| Crystal | System | Functional | Remark | Transition-state energy (relative to the separated reactants) [eV] | Activation barrier (from the adsorbed state) [eV] |
|---|---|---|---|---|---|
| a-SiO2 (4.1 OH/nm²) | reaction O-[C6H15Si]* + Ru(EtCp)2 → O-Ru(EtCp)* + [C6H15Si]EtCp (Ru(EtCp)2 = bis(ethylcyclopentadienyl)ruthenium) at a full inhibitor layer of butyl(dimethylamino)dimethylsilane (bound by SiMe2(nBu)(NMe2) + H* → SiC6H15* + C2H7N; 2.1 per nm²), less one molecule per cell,, A = 1.45 nm² per cell | HSE06-D3(BJ)//r2SCAN+rVV10 | not checked against measurements; a higher saddle may lie on the way; from a constrained structure, not a true saddle; one patch of a glass that a learned potential made; the slab has a lower form | 3.20 | 4.36 |